At the vdW-DF-cx level, H incorporated on the O sublattice (HO) in O1 Zr3 in R-3c, No. 167 (1 in 8) (remark: doubtful: it includes the strain energy of another functional's geometry) shows a substitution energy of 5.42 eV.
At the rVV10 level, La incorporated on the Y sublattice (LaY) in Au1 O2 Y1 in P6_3/mmc, No. 194 (1 in 8) (remark: doubtful: it includes the strain energy of another functional's geometry) shows a substitution energy of 0.57 eV.
At the PET-MAD-S 1.6+D3(BJ) (machine-learned potential) level, Bi incorporated on the Se sublattice (BiSe) (next to 3 Pt) in Pt1 S8 Se2 Sn4 in P3m1, No. 156 (1 in 6) shows a substitution energy of 0.54 eV.
At the HSE06 level, I substituting for Te in CuSbTe in P213 (1 in 8) (remark: doubtful: it includes the strain energy of another functional's geometry) shows a substitution energy of 0.51 eV.
At the r2SCAN+rVV10 level, Sn incorporated on the Bi sublattice (SnBi) in β-KP2BiSe6 (1 in 4) (remark: doubtful: it includes the strain energy of another functional's geometry) shows a substitution energy of 0.67 eV.
At the r2SCAN level, O incorporated on the N sublattice (ON) (site 1 of 6) in Hf1 N6 Ti1 Zr4 in P3m1, No. 156 (1 in 18) shows a substitution energy of -1.59 eV.
At the r2SCAN level, P substituting for S (site 1 of 2) in In3Se2S2 in R3m (1 in 8) shows a substitution energy of 0.35 eV.
According to PBEsol+D3(BJ), In substituting for Al in Ga3AlNP3 in Pmm2 (1 in 4) (remark: doubtful: it includes the strain energy of another functional's geometry) has a substitution energy of 0.97 eV.
At the r2SCAN level, Ni incorporated on the Co sublattice (NiCo) in Ag1 Co4 Hf1 in F-43m, No. 216 (1 in 16) shows a substitution energy of -0.25 eV.
According to PET-OMat-S (machine-learned potential), Se incorporated on the P sublattice (SeP) in Hf2 Ni1 P1 in P-1, No. 2 (1 in 8) has a substitution energy of 0.99 eV.
According to r2SCAN, Rh incorporated on the Nb sublattice (RhNb) in Ca2 Nb2 O7 in Fd-3m, No. 227 (1 in 8) has a substitution energy of 8.48 eV.
According to HSE06, Cu substituting for As in Ag3AsS4 in Pmn21 (1 in 4) (remark: doubtful: it includes the strain energy of another functional's geometry) has a substitution energy of 3.51 eV.
At the PBEsol level, Mn incorporated on the Cr sublattice (MnCr) in Al3 Cr1 La2 in P6_3/mmc, No. 194 (1 in 6) shows a substitution energy of -0.35 eV.
According to LDA, Zn incorporated on the Ca sublattice (ZnCa) in fluorite CaF2 (1 in 8) has a substitution energy of 5.81 eV.
At the HSE06 level, C substituting for N (site 2 of 3) in Hf3Zr2TiN6 in P-3m1 (1 in 24) (remark: doubtful: it includes the strain energy of another functional's geometry) shows a substitution energy of 1.25 eV.
According to SG4, Sr substituting for In in InTe in Fm-3m (1 in 16) (remark: doubtful: it includes the strain energy of another functional's geometry) has a substitution energy of -1.97 eV.
According to r2SCAN+SOC, Zr incorporated on the La sublattice (ZrLa) (next to 4 Ag, 6 La and 4 Zn) in Ag1 La4 Zn3 in P4/mmm, No. 123 (1 in 16) (remark: doubtful: it includes the strain energy of another functional's geometry) has a substitution energy of 0.66 eV.
According to r2SCAN+D3(BJ), Li substituting for Na in NaBiF6 in R-3 (1 in 4) has a substitution energy of 0.04 eV.
At the BLYP+D3(BJ) level, Cd incorporated on the Al sublattice (CdAl) (next to 1 Al and 3 Te) in Al2 Ga1 Te3 in C2/m, No. 12 (1 in 12) (remark: doubtful: it includes the strain energy of another functional's geometry) shows a substitution energy of 1.08 eV.
At the PET-MAD-S 1.6 (machine-learned potential) level, Zn substituting for Si (site 2 of 2) in TiRu5Si4 in P4/mmm (1 in 16) shows a substitution energy of 0.45 eV.
At the r2SCAN level, Sn incorporated on the Ga sublattice (SnGa) in Ga1 O1 Sc3 in P6_3/mmc, No. 194 (1 in 6) shows a substitution energy of -0.29 eV.
According to PBEsol, Sn incorporated on the In sublattice (SnIn) in Ga2 In1 N3 in Pmn2_1, No. 31 (1 in 4) has a substitution energy of 0.71 eV.
According to HSE06, Cd incorporated on the Hg sublattice (CdHg) in Ag1 Cu1 Hg1 Se4 Si1 in I-4, No. 82 (1 in 4) (remark: doubtful: it includes the strain energy of another functional's geometry) has a substitution energy of -0.88 eV.
According to r2SCAN, Lu incorporated on the Ba sublattice (LuBa) (site 1 of 2) in Ba1 O3 Ti1 in C222_1, No. 20 (1 in 6) has a substitution energy of 0.93 eV.